single-silanol-terminated (101) surface of α-cristobalite SiO2 with a hydroxyl density of 4.9 nm⁻², etch step (*O)3Si(OH) + HCOOH(g) → (*O)2Si(OCHO)(OH) + *OH (HCOOH breaking the Si-O back bond), lateral cell size: 1.63 nm²
functional: r²SCAN+rVV10
remark: charges from the smooth valence density
AIM atomic charge of the reacting Si at the TS geometry: 3.22 e
AIM atomic charge of the reacting H at the TS geometry: 0.70 e

amorphous Si3N4 with 4.3 F and 4.3 NH per nm², reaction MoCl5 → MoCl4* + Cl* (opening one of the surface's Si-N bonds), 1.16 nm² cell
functional: r²SCAN+rVV10
remark: one patch of a glass that a learned potential made; the slab has a lower form
QTAIM charge of the reacting Si atom at the transition state: 3.08 e
QTAIM charge of the reacting N atom at the transition state: -1.64 e
QTAIM charge of the reacting Mo atom at the transition state: 2.14 e
QTAIM charge of the reacting Cl atom at the transition state: -0.71 e